GFN1-xTB (tight binding) predicts that PbSi4C3Ge2 (No. 160) (8 GPa) has an average DOS within approximately ±0.2 eV of the Fermi level of 0.087 states/eV per atom.